Sn$_4$AgNi$_2$ (space group R$\bar{3}$m)
functional: HSE06
DOS within ~0.4 eV of E$_F$: 0.287 states/eV per atom

epsilon-iron monosilicide, molybdenum atom occupying a silicon lattice site, 1 in every 16 substituted
functional: PBEsol
remark: doubtful
ΔE$_{sub}$: 2.02 eV

Co$_4$Nb$_4$Si$_3$Ge (space group P$\bar{4}$3m)
functional: OFR2
electron effective mass m*: 0.24 m₀

Cu$_2$Ir$_4$Zr$_3$Hf$_3$ (space group C2/m)
functional: PBEsol
remark: doubtful: it relaxed to a cell whose proportions differ from the given one's by over 8%
DOS within ~0.4 eV of E$_F$: 0.653 states/eV per atom
Zr$_3$Ir$_2$Cu–Hf$_3$Ir$_2$Cu mixing energy (Cmmm endmembers as reference): 1.159 meV per atom

BeNa$_2$GeSe$_4$ (space group I$\bar{4}$)
functional: HSE03
m$_h$* (harmonic average over directions): 0.519 m₀

Cu$_7$Ni$_5$ (space group P3m1)
functional: SevenNet-0 (machine-learned potential)
Hill-averaged shear modulus G$_H$: 46.70 GPa
polycrystalline Young's modulus (Hill): 127.0 GPa
stiffness matrix element C11: 226.7 GPa
stiffness matrix element C12: 135.9 GPa
stiffness matrix element C13: 97.56 GPa
stiffness matrix element C33: 242.5 GPa

MgHg2ZnS4 (space group R3m), (11-20) surface, 8.0 Å film
functional: HISS
computed band-gap energy: 2.91 eV

MgCaGe (001) (space group Pnma), 4.1 Å thick layer
functional: HSE06
CBM depth below vacuum: 2.12 eV

W$_5$V$_5$Ti$_2$ (space group P3m1), neutral tungsten-on-titanium antisite defect (14-fold site), 36-atom cell, chemical potentials of the pure elements
functional: rSCAN
remark: doubtful: it includes the strain energy of another functional's geometry
E$_f$: -0.26 eV

Ti$_4$SrO$_8$ (space group R$\bar{3}$m), hafnium atom occupying a titanium lattice site (site 1 of 2), 1 in every 8 substituted
functional: HSE06
ΔE$_{sub}$: -0.27 eV

stannite-type HgCu$_2$GeTe$_4$, thallium atom occupying a mercury lattice site, 1 in every 4 substituted
functional: PBEsol
ΔE$_{sub}$: 0.38 eV

Nb3MoN4 (space group P-6m2), neutral N vacancy (next to 3 Mo and 3 Nb), 32-atom cell, from the pure elements
functional: PBEsol
E$_f$: 1.28 eV

YbHg (space group Pm-3m), (110) surface, 13.0 Å film
functional: HSE06
remark: doubtful: it includes the strain energy of another functional's geometry
specific surface energy: 0.68 J m-2

ZnLa$_2$Si (010) (space group P2$_1$/m), 8.2 Å thick layer
functional: r2SCAN
specific surface energy: 0.99 J m-2

BaSr2CaTe4 (space group P2/m), Bi substituting for Te (next to 2 Ba, 1 Ca and 3 Sr), 1 in 16
functional: mBEEF
total spin moment per cell: 1 μB
maximum spin magnetic moment on a single atom: 0.338 μB

WCoRh7 (space group Fmm2)
functional: r2SCAN
DOS within ~0.4 eV of E$_F$: 0.975 states/eV per atom
near-E$_F$ spin polarization: 0.69 %
maximum spin magnetic moment on a single atom: 1.853 μB

Al$_5$In (space group P4/mmm)
functional: HSE06
remark: doubtful
DOS within ~0.4 eV of E$_F$: 0.337 states/eV per atom

Mg6La2Si3 (space group P31m), neutral La vacancy, 66-atom cell
functional: r2SCAN
DOS within ~0.4 eV of E$_F$: 0.275 states/eV per atom

TaYN$_2$O (100) (space group Pnma), 5.7 Å thick layer
functional: MACE-MPA-0 (machine-learned potential)
specific surface energy: 1.17 J m-2

PbZnCa, (10$\bar{1}$0)-oriented slab, roughly 12 Å in thickness, outermost Zn sites occupied by Hg
functional: PBEsol
mean NN distance: 2.951 Å
out-of-plane distance between the outermost atoms: 11.37 Å
minimum distance d$_{min}$ from a substitution site to any atom in the rest of the slab: 3.081 Å

SnNbY (100) (space group P4/nmm), 10.4 Å thick layer
functional: HSE06
computed band-gap energy: 0.00 eV

Sn$_2$ZnPdSr, (100)-oriented slab, film thickness ~9 Å, plane indexed on the ordered lattice, Au replacing the outermost Pd atoms
functional: MS-B86bl
DOS within ~0.2 eV of E$_F$: 0.455 states/eV per atom

AlYSi (10$\bar{1}$0) (space group P$\bar{6}$2m), 6.0 Å thick layer
functional: rMS-RPBEl
DOS within ~0.2 eV of E$_F$: 0.362 states/eV per atom

Al$_4$CuPd$_2$ (space group P4/mmm), germanium atom occupying an aluminum lattice site, 1 in every 16 substituted
functional: HSE06
ΔE$_{sub}$: 0.93 eV